Computed values

r²SCAN+SOC gives a neutral Sc vacancy (10-fold site) in Sc4Ir2In (R-3m) (49-atom cell, from the pure elements) a formation enthalpy of 2.20 eV.

HSE06 gives a neutral Ga vacancy in Pt5GaP (P4/mmm) (28-atom cell, from the pure elements) (remark: doubtful: it includes the strain energy of another functional's geometry) a formation enthalpy of 3.12 eV.

PET-MAD-S 1.6 (machine-learned potential) gives neutral antisite Fr on the Tl sublattice in F₅Fr₄Tl (I4, tetragonal) (40-atom cell, μi = μi(pure element)) a formation enthalpy of -1.04 eV.

r2SCAN gives neutral antisite Pd on the W sublattice in MgPd₆W (P4/mmm, tetragonal) (32-atom cell, μi = μi(pure element)) a formation enthalpy of -0.14 eV.